| Compound | Space group | Method | Remark | Result |
|---|---|---|---|---|
| Rb3SrCd2Cl9 | P-3m1, #164 | r2SCAN+rVV10 | - | average volume per atom 30.1 Å3/atom |
| Hf2ZnAs | P2_1/m, #11 | r2SCAN | - | abs. cross section per particle volume (small sphere in water, 400–700 nm) 13 μm²/μm³; abs. cross section per particle volume (small sphere in water, 700–1350 nm) 6.1 μm²/μm³ |
| Rb3Lu(BO3)2 | P-3m1 | r2SCAN | - | electric field gradient Vzz at Lu 7.22 ×10²¹ V/m²; ηQ(Lu) 0.00; Lu quadrupolar coupling constant CQ (absolute value) 610 MHz; highest NQR transition frequency for Lu 131 MHz; electric field gradient Vzz at B 2.66 ×10²¹ V/m²; ηQ(B) 0.00 |
| Ba2In3Bi2 | C2/m | r2SCAN+rVV10 | - | CIE 1976 lightness 75; CIELAB red-green coordinate a* 1; b* coordinate in CIELAB colour space -4; CIELAB chroma C* 4 |
| B2 YIn | Pm-3m, #221 | r2SCAN | - | first-neighbor distance r(Y–In) 3.25 Å |
| Y3Mg8 | R-3m, #166 | r2SCAN | - | (ρλ)_max (worst transport axis) 23.9 ×10⁻¹⁶ Ω m² |
| RbPrIn2Br6 | R3 | HSE06 | 4f levels left out | calculated bandgap 3.83 eV |
| ScMnPd2 | P4/mmm, #123 | r2SCAN | - | Mn quadrupolar coupling constant CQ (absolute value) 15.5 MHz; highest NQR transition frequency for Mn 4.65 MHz; electric field gradient Vzz at Pd -7.01 ×10²¹ V/m²; ηQ(Pd) 0.06; Pd quadrupolar coupling constant CQ (absolute value) 112 MHz; highest NQR transition frequency for Pd 33.5 MHz |
| Ba12P5N2 | C2/m, #12 | r2SCAN+rVV10 | - | C11 48.7 GPa; C12 19.0 GPa; C13 25.3 GPa; C22 52.6 GPa; C23 19.9 GPa; C33 51.9 GPa |
| Ag2B4O7 | P-1, #2 | r2SCAN | - | ΔHf -2.03 eV/atom |
| C6H14O6 | P2_1, #4 | r2SCAN+rVV10 | - | carbon 2p occupation number per atom 2.6; C 2p-band center vs. VBM (occupied states) -5.10 eV; hydrogen 1s occupation number per atom 0.6; H 1s-band center vs. VBM (occupied states) -5.36 eV; oxygen 2p occupation number per atom 4.8; O 2p-band center vs. VBM (occupied states) -3.64 eV |
| C7H9CuNO7P2 | P-1, #2 | r2SCAN+rVV10 shifted to the HSE06 gap | - | optical absorption edge at 1 μm⁻¹ (direct transitions only) 3.61 eV; calculated E_onset − Eg 0.03 eV; optical absorption edge at 10 μm⁻¹ (direct transitions only) 4.10 eV; optical absorption coefficient for vertical transitions at a wavelength of 589 nm 0.00 per μm; ideal solar cell efficiency for a 0.5 μm thick absorber with direct absorption only 0.7 % |